DFT results

InAlP2 (space group P-4m2) with 12.5% of the Al atoms replaced by Be (1.4×10²¹ cm⁻³), ordered alloy, periodic array of neutral dopants, at the undoped r2SCAN lattice, no spin-orbit coupling / DFT-r2SCAN (remark: not checked against measurements) / number of delocalised holes introduced per dopant: 1
P-doped ZnTe (F-43m, 2.8×10²⁰ cm⁻³, 1.56% of Te sites substituted), periodic array of neutral dopants, at the undoped r2SCAN+rVV10 lattice, no spin-orbit coupling / TASK on r²SCAN geometries (remark: not checked against measurements) / number of delocalised holes introduced per dopant: 1
BAs (F-43m) with Cd on 3.12% of the B sites (1.1×10²¹ cm⁻³), periodic array of neutral dopants, at the undoped r2SCAN lattice, no spin-orbit coupling / DFT-r2SCAN (remark: not checked against measurements; one dopant per cell can't show mixed charge states) / number of delocalised holes introduced per dopant: 1
Cu-doped CdTe (F-43m, 9.0×10²⁰ cm⁻³, 6.25% of Cd sites substituted), periodic array of neutral dopants, at the undoped r2SCAN+rVV10 lattice, no spin-orbit coupling / HSE06 on r²SCAN geometries (remark: not checked against measurements) / number of delocalised holes introduced per dopant: 1 / calculated undoped band-gap energy Eg0: 1.545 eV
Hg-doped InP (F-43m, 3.1×10²⁰ cm⁻³, 1.56% of In sites substituted), periodic array of neutral dopants, at the undoped r2SCAN+rVV10 lattice, no spin-orbit coupling / DFT-r2SCAN (remark: not checked against measurements) / number of delocalised holes introduced per dopant: 1